Simulation summary

Task: estimate the AM05 result for the (10-10) surface of Pb4S2SeTe in R-3m (3.7 Å film).
Answer: CBM depth below vacuum 3.64 eV

Task: estimate the CAM-B3LYP result for W substituting for Al (next to 1 N) in Al6C3N2 in R-3m (1 in 24) (remark: doubtful: the k-mesh, or the interpolation on it, may be too coarse).
Answer: total spin magnetic moment of the cell 0.000 μB and largest local magnetic moment (spin contribution) 0.000 μB

Task: estimate the PBEsol+DMFT result for Mo replacing Zn in chalcopyrite zinc tin phosphide in I4̄2d, tetragonal (site fraction 1/8).
Answer: maximum long-time d-shell magnetic moment in the paramagnetic phase 0.131 μB and max. d-shell μ_inst 1.626 μB

Task: estimate the optB88-vdW result for a (010)-oriented surface of Na₂TiNi₂S₄ in C2/m, monoclinic (film thickness 5.2 Å).
Answer: calculated band gap 0.00 eV

Task: estimate the HSE result for Sc₂Zr₃Zn₂ in R3m, rhombohedral (remark: doubtful: the average over energy may be far from the value at the Fermi level itself, and can even change the other way).
Answer: electronic density of states near the Fermi level (within about 0.2 eV) 0.342 states/eV per atom

Q: What does GGA-PBEsol give for a (110)-oriented surface of Mg₂Sc₃Cu in P4/mmm, tetragonal (film thickness 4.6 Å)?
A: The electronic density of states near the Fermi level (within about 0.2 eV) is 1.132 states/eV per atom.

Task: estimate the GGA-PBEsol result for Rb2TaF2Br4 in C2/m.
Answer: minimum optical phonon frequency ω_min at the Γ point (imaginary modes negative) 19.82 cm⁻¹

Task: estimate the GGA-PBEsol result for a neutral Mo monovacancy (site 2 of 3) in TiMo₃Se₄Te₄ in P3m1, trigonal (36-site supercell).
Answer: largest local magnetic moment (spin contribution) 0.000 μB

Q: What does HSE give for a (112̄0)-oriented surface of HgAlSCl in P3m1, trigonal (film thickness 9.1 Å)?
A: The γ_surf is 0.15 J m⁻².

Q: What does HSE give for the (11-20) surface of BaMnWO6 in P312 (5.1 Å film)?
A: The largest local magnetic moment (spin contribution) is 2.542 μB.

Task: estimate the optB88-vdW result for BaSc₂S₃ in P3̄m1, trigonal.
Answer: heat of formation -2.15 eV atom⁻¹

Task: estimate the PBEsol+U result for MgEr2 in I4/mmm.
Answer: magnetization M 1.37 μB per atom

Task: estimate the HSE result for the (001) surface of CaGeO3 perovskite in Pnma (5.3 Å film).
Answer: valence band maximum below the vacuum level 6.12 eV

Q: What does GGA-PBEsol give for Co₂NiCu in R3m, rhombohedral?
A: The magnetization M is 0.92 μB per atom.

Task: estimate the PBEsol+DMFT result for Co replacing vanadium in CrV₂S₄ in P1̄, triclinic (site fraction 1/8).
Answer: maximum long-time d-shell magnetic moment in the paramagnetic phase 2.816 μB and max. d-shell μ_inst 3.135 μB

Task: estimate the r²SCAN result for Al replacing Sn (next to 3 S and 3 Te) in Pb₄Sn₂S₃Te₃ in P3m1, trigonal (site fraction 1/6).
Answer: substitution energy E_sub -0.16 eV

Task: estimate the rVV10 result for an ultrathin sheet of PtSSe in Pm, monoclinic (1-layer).
Answer: cleavage energy Ecl 0.49 J m⁻²

Q: What does EV93 give for YScN₂ in Pmmm, orthorhombic (remark: doubtful: the gap is so narrow that the bands may be inverted)?
A: The directionally averaged hole effective mass (harmonic mean) is 0.372 m_e.

Q: What does mBEEF give for Hf substituting for Au in TiAu4 in I4/m (6.25% Hf)?
A: The electronic density of states near the Fermi level (within about 0.4 eV) is 0.651 states/eV per atom.

Q: What does GW (G0W0@r2SCAN) give for a (101)-oriented surface of CaBi₂F₈ in I4/mmm, tetragonal (film thickness 10.0 Å)?
A: The calculated band gap is 7.58 eV.

Task: estimate the HSE06+D3(BJ) result for a neutral S vacancy (site 6 of 7) in Nb2Mo2S7Se in Pm (24-atom cell, from the pure elements) (remark: doubtful: it includes the strain energy of another functional's geometry).
Answer: formation energy E_f 3.59 eV

Q: What does GGA-PBEsol give for a neutral B interstitial in TaTi2C2Si in P-3m1 (48-atom cell)?
A: The electronic density of states near the Fermi level (within about 0.4 eV) is 0.314 states/eV per atom.

Q: What does r²SCAN give for a neutral Cu interstitial defect in Cs₂NaAsBr₆ in Fm3̄m, cubic (30-site supercell)?
A: The total spin magnetic moment of the cell is 1 μB and the largest local magnetic moment (spin contribution) is 0.264 μB.

Task: estimate the r2SCAN+SOC result for a (112̄0)-oriented surface of Ti₄SnBiN₂ in P6̄m2, hexagonal (film thickness 8.0 Å).
Answer: γ_surf 1.29 J m⁻²